Computed values

BaZnOSe (space group P3m1, No. 156) | r²SCAN | average frequency weighted by the Ba partial VDOS: 95 1/cm | average frequency weighted by the Zn partial VDOS: 145 1/cm | average frequency weighted by the O partial VDOS: 358 1/cm | average frequency weighted by the Se partial VDOS: 130 1/cm
InPO4 (space group Pnma, No. 62) | r²SCAN | average frequency weighted by the In partial VDOS: 163 1/cm | average frequency weighted by the P partial VDOS: 645 1/cm | average frequency weighted by the O partial VDOS: 516 1/cm
AgGaTe2 (space group P-4m2) | r²SCAN+rVV10 | average phonon wavenumber: 115 1/cm | equivalent Debye temperature for the first phonon frequency moment: 220 K | largest gap in the phonon spectrum: 15 1/cm | zero-point vibrational energy (ZPVE): 21.4 meV/atom | c_V(298 K): 0.223 kJ/(kg K); vs experimental value: AgGaTe2 (chalcopyrite, I-42d): Debye temperature 212 K
TbRh2Ge2 (space group I4/mmm, No. 139) | r²SCAN | average frequency weighted by the Tb partial VDOS: 88 1/cm | average frequency weighted by the Rh partial VDOS: 169 1/cm | average frequency weighted by the Ge partial VDOS: 197 1/cm
Ag2S (space group Cmcm) | r²SCAN | average frequency weighted by the Ag partial VDOS: 71 1/cm | average frequency weighted by the S partial VDOS: 231 1/cm
Ta2V2C3 (space group C2/m, No. 12) | r²SCAN | average frequency weighted by the Ta partial VDOS: 152 1/cm | average frequency weighted by the V partial VDOS: 290 1/cm | average frequency weighted by the C partial VDOS: 643 1/cm
In2(CN2)3 (space group R-3c) | r²SCAN | average frequency weighted by the In partial VDOS: 153 1/cm | average frequency weighted by the C partial VDOS: 866 1/cm | average frequency weighted by the N partial VDOS: 593 1/cm
Rb2PbThSe4 (space group P2/m, No. 10) | r²SCAN+rVV10 | average frequency weighted by the Rb partial VDOS: 78 1/cm | average frequency weighted by the Pb partial VDOS: 61 1/cm | average frequency weighted by the Th partial VDOS: 96 1/cm | average frequency weighted by the Se partial VDOS: 120 1/cm
trilayer nickelate La4Ni3O8 | r²SCAN+U | average frequency weighted by the La partial VDOS: 134 1/cm | average frequency weighted by the Ni partial VDOS: 202 1/cm | average frequency weighted by the O partial VDOS: 354 1/cm
Cs2NaMn(CN)6 (space group P2_1/c, No. 14) | r²SCAN | average frequency weighted by the Cs partial VDOS: 44 1/cm | average frequency weighted by the Na partial VDOS: 180 1/cm | average frequency weighted by the Mn partial VDOS: 306 1/cm | average frequency weighted by the C partial VDOS: 676 1/cm | average frequency weighted by the N partial VDOS: 491 1/cm
ZrSn2 (space group Fddd, No. 70) | r²SCAN | average frequency weighted by the Zr partial VDOS: 154 1/cm | average frequency weighted by the Sn partial VDOS: 118 1/cm
HfVP (space group Pnma) | r²SCAN | average frequency weighted by the Hf partial VDOS: 137 1/cm | average frequency weighted by the V partial VDOS: 265 1/cm | average frequency weighted by the P partial VDOS: 343 1/cm
AgZnRhF6 (space group P-31c, No. 163) | r²SCAN | average frequency weighted by the Ag partial VDOS: 87 1/cm | average frequency weighted by the Zn partial VDOS: 182 1/cm | average frequency weighted by the Rh partial VDOS: 251 1/cm | average frequency weighted by the F partial VDOS: 306 1/cm
Mg3CrN4 (space group Pmn2_1, No. 31) | r²SCAN | average frequency weighted by the Mg partial VDOS: 316 1/cm | average frequency weighted by the Cr partial VDOS: 413 1/cm | average frequency weighted by the N partial VDOS: 543 1/cm
SrV2O6 (space group C2/c, No. 15) | r²SCAN | average frequency weighted by the Sr partial VDOS: 130 1/cm | average frequency weighted by the V partial VDOS: 405 1/cm | average frequency weighted by the O partial VDOS: 421 1/cm
CsC4O3SF9 (space group P2_1, No. 4) | r²SCAN+rVV10 | average frequency weighted by the Cs partial VDOS: 66 1/cm | average frequency weighted by the C partial VDOS: 977 1/cm | average frequency weighted by the O partial VDOS: 491 1/cm | average frequency weighted by the S partial VDOS: 664 1/cm | average frequency weighted by the F partial VDOS: 383 1/cm
Sr3CdPtO6 (space group R-3c, No. 167) | r²SCAN | average frequency weighted by the Sr partial VDOS: 143 1/cm | average frequency weighted by the Cd partial VDOS: 135 1/cm | average frequency weighted by the Pt partial VDOS: 197 1/cm | average frequency weighted by the O partial VDOS: 389 1/cm
SrMg2MoN4 (space group Pmn2_1, No. 31) | r²SCAN | average frequency weighted by the Sr partial VDOS: 140 1/cm | average frequency weighted by the Mg partial VDOS: 306 1/cm | average frequency weighted by the Mo partial VDOS: 285 1/cm | average frequency weighted by the N partial VDOS: 507 1/cm
BeBr2 (space group Ibam) | r²SCAN+rVV10 | average frequency weighted by the Be partial VDOS: 461 1/cm | average frequency weighted by the Br partial VDOS: 113 1/cm
SrLaCoFeO6 (space group Cm) | r²SCAN+U | average frequency weighted by the Sr partial VDOS: 145 1/cm | average frequency weighted by the La partial VDOS: 118 1/cm | average frequency weighted by the Co partial VDOS: 325 1/cm | average frequency weighted by the Fe partial VDOS: 268 1/cm | average frequency weighted by the O partial VDOS: 369 1/cm
Gd2GeI2 (space group P-3m1) | r²SCAN+rVV10 | average phonon wavenumber: 104 1/cm | equivalent Debye temperature for the first phonon frequency moment: 200 K | largest gap in the phonon spectrum: 0 1/cm | zero-point vibrational energy (ZPVE): 19.4 meV/atom | c_V(298 K): 0.190 kJ/(kg K)
Dy3AlC (space group Pm-3m) | r²SCAN | average phonon wavenumber: 184 1/cm | equivalent Debye temperature for the first phonon frequency moment: 352 K | largest gap in the phonon spectrum: 70 1/cm | zero-point vibrational energy (ZPVE): 34.2 meV/atom | c_V(298 K): 0.216 kJ/(kg K)
Lu2O3 (space group Ia-3, No. 206) | r²SCAN | average frequency weighted by the Lu partial VDOS: 143 1/cm | average frequency weighted by the O partial VDOS: 426 1/cm
MgZnF4 (space group Pnc2, No. 30) | r²SCAN | average frequency weighted by the Mg partial VDOS: 342 1/cm | average frequency weighted by the Zn partial VDOS: 192 1/cm | average frequency weighted by the F partial VDOS: 304 1/cm
CdZnTe2 (space group P3m1, No. 156) | r²SCAN+rVV10 | average frequency weighted by the Cd partial VDOS: 100 1/cm | average frequency weighted by the Zn partial VDOS: 128 1/cm | average frequency weighted by the Te partial VDOS: 111 1/cm
HfS2 (space group R-3m, No. 166) | r²SCAN+rVV10 | average frequency weighted by the Hf partial VDOS: 111 1/cm | average frequency weighted by the S partial VDOS: 264 1/cm
SrCuSbSe3 (space group P2_1/m, No. 11) | r²SCAN+rVV10 | average frequency weighted by the Sr partial VDOS: 105 1/cm | average frequency weighted by the Cu partial VDOS: 104 1/cm | average frequency weighted by the Sb partial VDOS: 95 1/cm | average frequency weighted by the Se partial VDOS: 124 1/cm
CrTeSe4 (space group C2/m) | r²SCAN+rVV10 | average phonon wavenumber: 149 1/cm | equivalent Debye temperature for the first phonon frequency moment: 286 K | largest gap in the phonon spectrum: 0 1/cm | zero-point vibrational energy (ZPVE): 27.7 meV/atom | c_V(298 K): 0.288 kJ/(kg K)
CH4N3Rb (space group Pnma) | r²SCAN+rVV10 | average frequency weighted by the Rb partial VDOS: 79 1/cm | average frequency weighted by the C partial VDOS: 954 1/cm | average frequency weighted by the N partial VDOS: 583 1/cm | average frequency weighted by the H partial VDOS: 1720 1/cm
Zn2Fe(PO4)2 (space group P-1, No. 2) | r²SCAN+U | average frequency weighted by the Zn partial VDOS: 189 1/cm | average frequency weighted by the Fe partial VDOS: 189 1/cm | average frequency weighted by the P partial VDOS: 646 1/cm | average frequency weighted by the O partial VDOS: 511 1/cm
LaOBr (space group P4/nmm, No. 129) | r²SCAN | average frequency weighted by the La partial VDOS: 132 1/cm | average frequency weighted by the O partial VDOS: 368 1/cm | average frequency weighted by the Br partial VDOS: 100 1/cm
Al2SbTe4 (space group P4/nnc, No. 126) | r²SCAN+rVV10 | average frequency weighted by the Al partial VDOS: 275 1/cm | average frequency weighted by the Sb partial VDOS: 90 1/cm | average frequency weighted by the Te partial VDOS: 99 1/cm